Computed values

lead scandium tantalum oxide [R3, No. 146] / HSE06 with spin-orbit coupling / linear-in-k spin-splitting parameter of the valence band edge from HSE06: 0.25 eV Å / overall uniaxial spin fraction at the conduction band minimum in HSE06: 55 % / offset of the smallest direct gap above the band gap from the HSE06 hybrid functional with spin-orbit interaction: 0.00 eV / HSE06-calculated overall uniaxial share of spin polarisation at the valence band edge: 49 % / valley splitting Δv of the valence band edge at the HSE06 level: 0.000 meV
WSeBr4 [I4, No. 79] / HSE06 with spin-orbit coupling / linear-in-k spin-splitting parameter of the valence band edge from HSE06: 0.24 eV Å / overall uniaxial spin fraction at the conduction band minimum in HSE06: 50 % / offset of the smallest direct gap above the band gap from the HSE06 hybrid functional with spin-orbit interaction: 0.12 eV / HSE06-calculated overall uniaxial share of spin polarisation at the valence band edge: 36 % / valley splitting Δv of the valence band edge at the HSE06 level: 0.000 meV